At the r2SCAN, against HSE06's band edges level, Ru on Cu's site in stannite Cu2ZnGeS4 (I-42m) shows a defect's donor level, below the conduction-band bottom of 0.93 eV, a defect's acceptor level, above the valence-band top of 1.49 eV and a defect's deepest level, from the nearer band edge of 0.71 eV. According to a hydrogen-like model (on r2SCAN's band mass), interstitial Ag in Mg3BN3 (P63/mmc) (remark: a hydrogen-like estimate) has a defect's donor level, below the conduction-band bottom of 0.07 eV and a defect's deepest level, from the nearer band edge of 0.07 eV. At the r2SCAN, against HSE06's band edges level, Zn on Sc's site in zircon-type ScVO4 (I41/amd) shows a defect's donor level, below the conduction-band bottom of 3.24 eV, a defect's acceptor level, above the valence-band top of 0.92 eV, a defect's deepest level, from the nearer band edge of 0.92 eV, a peak of the defect's emission of 2.75 eV and a defect's classical barrier to capture of 2.78 eV. According to r2SCAN+rVV10, against HSE06's band edges, a Sn substitutional on Te in HgTe4Zn3 (#31) has a defect's donor level, below the conduction-band bottom of 1.37 eV, a defect's acceptor level, above the valence-band top of 0.82 eV and a defect's deepest level, from the nearer band edge of 0.82 eV. At the r2SCAN, against HSE06's band edges level, Mn on Ge's site in Mg2SnGeP4 (I-4) shows a defect's donor level, below the conduction-band bottom of 1.75 eV, a defect's acceptor level, above the valence-band top of 0.87 eV and a defect's deepest level, from the nearer band edge of 0.87 eV. According to r2SCAN, against HSE06's band edges, interstitial Co in beta-ZnP2 (P21/c) has a defect's donor level, below the conduction-band bottom of 0.90 eV, a defect's acceptor level, above the valence-band top of 1.44 eV and a defect's deepest level, from the nearer band edge of 0.55 eV. At the r2SCAN, against HSE06's band edges level, a vanadium substitutional on Na in B3Na (#127) shows a defect's donor level, below the conduction-band bottom of 0.88 eV and a defect's deepest level, from the nearer band edge of 0.67 eV. According to r2SCAN, against HSE06's band edges, interstitial Ni in cubic BaZrO3 (Pm-3m) has a defect's donor level, below the conduction-band bottom of 0.72 eV and a defect's deepest level, from the nearer band edge of 2.05 eV. At the r2SCAN+rVV10, against HSE06's band edges level, an interstitial P atom in TeZn (#181) shows a defect's donor level, below the conduction-band bottom of 0.91 eV, a defect's acceptor level, above the valence-band top of 0.52 eV and a defect's deepest level, from the nearer band edge of 0.52 eV. At the r2SCAN, against HSE06's band edges level, an interstitial Be atom in K2NiF4-type Ca2O4Si shows a defect's donor level, below the conduction-band bottom of 1.14 eV and a defect's deepest level, from the nearer band edge of 1.14 eV. At the r2SCAN+rVV10, against HSE06's band edges level, interstitial Ca in Cu2InGaTe2Se2 (C2) shows a defect's donor level, below the conduction-band bottom of 0.28 eV and a defect's deepest level, from the nearer band edge of 0.28 eV. At the r2SCAN+rVV10, against HSE06's band edges level, interstitial Se in Sr2Bi2Se5 (P-3m1) shows a defect's donor level, below the conduction-band bottom of 0.89 eV and a defect's deepest level, from the nearer band edge of 0.35 eV. At the r2SCAN, against HSE06's band edges level, an interstitial N atom in In4O12Sn3 (#2) shows a defect's donor level, below the conduction-band bottom of 0.60 eV and a defect's deepest level, from the nearer band edge of 1.37 eV. According to r2SCAN, against HSE06's band edges, an interstitial Te atom in α-O7Si2Y2 has a defect's donor level, below the conduction-band bottom of 3.23 eV, a defect's acceptor level, above the valence-band top of 4.25 eV and a defect's deepest level, from the nearer band edge of 3.23 eV. According to a hydrogen-like model (on r2SCAN+rVV10's band mass), interstitial Al in In4SbAs3 (P-43m) (remark: a hydrogen-like estimate) has a defect's donor level, below the conduction-band bottom of 0.00 eV and a defect's deepest level, from the nearer band edge of 0.03 eV. According to r2SCAN, against HSE06's band edges, a native N interstitial in N6Ta3Y (#11) has a defect's donor level, below the conduction-band bottom of 0.52 eV, a defect's acceptor level, above the valence-band top of 0.77 eV and a defect's deepest level, from the nearer band edge of 0.52 eV.